First-principles data

| crystal | space group | system | theory | remark | result | experiment |
|---|---|---|---|---|---|---|
| Hg<sub>3</sub>Zn<sub>3</sub>S<sub>4</sub>Se<sub>2</sub> | Cm | neutral Se vacancy (V<sub>Se</sub>) (next to 4 Hg), 36-atom cell, from the pure elements | DFT-HSE06 | doubtful: it includes the strain energy of another functional's geometry | defect formation energy 0.88 eV | - |
| ordered AlAs<sub>0.75</sub>Sb<sub>0.25</sub> | Cm | Ga atom occupying an Al lattice site (Ga<sub>Al</sub>) (site 3 of 6), 1 in 24 | r2SCAN+D3(BJ) | - | substitution energy 0.37 eV | - |
| Fe<sub>3</sub>Co<sub>2</sub>PtNi<sub>6</sub> | P3m1 | Ag atom occupying a Ni lattice site (Ag<sub>Ni</sub>) (site 2 of 6), 16.7% Ag | DFT-r2SCAN | - | density of states within about 0.4 eV of the Fermi level 0.994 states/eV per atom; spin polarisation near the Fermi level -71.55 %; net spin moment of the cell 16.37 μB; largest spin moment on one atom 3.054 μB | - |
| MnCr2TeO8 | Cmmm | neutral Mn-on-Cr antisite, 24-atom cell, from the pure elements | DFT-r2SCAN | not the ground state | defect formation energy 0.79 eV | - |
| CsHg<sub>2</sub>TlTe<sub>3</sub>Se | P1 | - | CAM-B3LYP | - | onset of strong absorption (10 per μm) 4.501 eV; reflectance at 589 nm 15.54 %; refractive index at 589 nm 2.302; extinction coefficient at 589 nm 0.000; refractive index at 193 nm 2.436; extinction coefficient at 193 nm 1.436 | - |
| RbGaSbH | P3m1 | Te atom occupying a Sb lattice site (Te<sub>Sb</sub>), 1 in 9 | mTASK | - | calculated widest gap near the Fermi level 1.374 eV; calculated gap between filled and empty levels 0.000 eV | - |
| Ba<sub>3</sub>PbSn<sub>2</sub>O<sub>9</sub> | P-3m1 | neutral Ba vacancy (V<sub>Ba</sub>) (site 2 of 2), 30-atom cell, from the pure elements | optB88-vdW | doubtful: it includes the strain energy of another functional's geometry | defect formation energy 9.66 eV | - |
| Pd<sub>2</sub>Te<sub>3</sub>(11-20) surface | R-3m | 4.0 Å film | SevenNet-0 (machine-learned potential) | - | surface energy 0.15 J/m2 | - |
| InSbTe<sub>4</sub>(010) surface | C2/m | 4.3 Å film | DFT-r2SCAN | - | electron affinity 4.06 eV | - |
| NH<sub>4</sub>At(110) surface | P-43m | 12.3 Å film | SG4 | - | ionization energy 4.79 eV | - |
| ordered HfS<sub>1.75</sub>Se<sub>0.25</sub> | Cm | - | r2SCAN+D3(BJ) | - | volume 22.8 Å³/atom | - |
| Fe | P6/mmm | - | DFT-r2SCAN | doubtful: it relaxed to a cell whose proportions differ from the given one's by over 8% | density of states within about 0.2 eV of the Fermi level 0.666 states/eV per atom; mean Fermi velocity 4.471 10⁵ m/s; spin polarisation near the Fermi level -60.96 %; largest spin moment on one atom 2.896 μB | Fe (fcc, Fm-3m): ordered moment 0.7 μB (for Fe, metastable fcc phase) |
| Sr<sub>2</sub>Rh<sub>3</sub>AgSb<sub>4</sub> | P-4m2 | Ru atom occupying a Rh lattice site (Ru<sub>Rh</sub>) (4-fold site), 16.7% Ru | mBEEF | doubtful | net spin moment of the cell 1.105 μB | - |
| NbRuGe | P-6m2 | - | DFT-r2SCAN | - | lattice constant a 4.269 Å; lattice constant c 2.918 Å | - |
| Ir<sub>4</sub>CuAl<sub>5</sub> | P4/mmm | Fe atom occupying a Cu lattice site (Fe<sub>Cu</sub>), 1 in 4 | r2SCAN+rVV10 | doubtful | substitution energy -0.23 eV | - |
| ordered HgSe<sub>0.2</sub>Te<sub>0.8</sub> | I-4 | - | DFT-r2SCAN | - | volume 34.3 Å³/atom | - |
| La3AuZn2 | - | (110) film, about 8 Å thick | DFT-HSE06 | - | density of states within about 0.2 eV of the Fermi level 0.840 states/eV per atom | - |
| Ta<sub>4</sub>Mo(0001) surface | R-3m | 14.1 Å film | EAM (force field) | - | surface energy 2.72 J/m2 | - |
| ScSbO<sub>4</sub> | Cmmm | - | DFT-PBEsol | - | bulk modulus 184 GPa | - |
| Cu2SnTe3 | Cc | - | DFT-PBEsol | - | density 6.228 g/cm³; mean distance to the nearest neighbour 2.581 Å; lattice constant a 7.433 Å; lattice constant b 12.85 Å; lattice constant c 7.447 Å; β of the conventional cell 109.5 ° | Cu2SnTe3 (phase not stated): density 6.23 g/cm³ (directly measured, not X-ray) |
| Ti<sub>2</sub>CF<sub>2</sub> | P-3m1 | neutral C vacancy (V<sub>C</sub>), 35-atom cell | r2SCAN+D3(BJ) | - | density of states within about 0.4 eV of the Fermi level 0.434 states/eV per atom | - |
| ordered Sn<sub>0.1875</sub>Ge<sub>0.8125</sub> | Cm | In atom occupying a Sn lattice site (In<sub>Sn</sub>) (site 1 of 3), 1 in 6 | DFT-r2SCAN | - | substitution energy 0.26 eV | - |
| FeCoNi<sub>2</sub>(10-10) surface | P-3m1 | 6.4 Å film | HISS | - | calculated band gap 0.00 eV | - |
| ordered Zr<sub>0.5</sub>Ti<sub>0.5</sub>MoC<sub>2</sub>(010) surface | C2/m | 4.6 Å film | DFT-HSE06 | doubtful: it includes the strain energy of another functional's geometry | surface energy 3.17 J/m2 | - |
| Sc5SiSe4 | I4/m | - | PET-OMAD-S (machine-learned potential) | - | elastic constant C44 29.71 GPa; Poisson's ratio (Hill average) 0.262; longitudinal speed of sound in a polycrystal 5.496 km/s; transverse speed of sound in a polycrystal 3.121 km/s; elastic Debye temperature 382.4 K | - |
| Pt2Bi3Te | P-3 | - | vdW-DF3-opt1 | - | density of states within about 0.4 eV of the Fermi level 0.470 states/eV per atom | - |
| Co<sub>4</sub>InSe<sub>8</sub> | I-4m2 | - | r2SCAN-L | - | density of states within about 0.4 eV of the Fermi level 0.654 states/eV per atom | - |
| Mn<sub>3</sub>Ga<sub>2</sub>Al<sub>2</sub> | - | (100)-cut slab, about 8 Å thick (on the ordered crystal's own axes), with Tl for the outermost Al | DFT-HSE06 | - | calculated band gap 0.00 eV | - |
| Pb<sub>4</sub>SnSSe<sub>4</sub>(100) surface | I4/m | 9.5 Å film | DFT-PBEsol | - | calculated band gap 0.74 eV | - |
| Ca<sub>5</sub>ZnO<sub>6</sub> | C2/m | Na atom occupying a Ca lattice site (Na<sub>Ca</sub>) (site 3 of 3), 1 in 20 | DFT-r2SCAN | - | net spin moment of the cell 0.999 μB; largest spin moment on one atom 0.074 μB | - |
| BaIrRhCu | R3m | neutral Cu interstitial, 32-atom cell | DFT-r2SCAN | - | density of states within about 0.4 eV of the Fermi level 0.646 states/eV per atom; spin polarisation near the Fermi level -30.90 %; largest spin moment on one atom 0.557 μB | - |
| Ge<sub>2</sub>SnF<sub>8</sub> | C2/m | S atom occupying a F lattice site (S<sub>F</sub>) (site 3 of 3), 1 in 24 | DFT-HSE06 | doubtful: a hybrid seldom loses a moment, so this one has probably kept a false state from its start | calculated widest gap near the Fermi level 2.011 eV; calculated gap between filled and empty levels 0.000 eV; net spin moment of the cell 0.000 μB; largest spin moment on one atom 0.000 μB | - |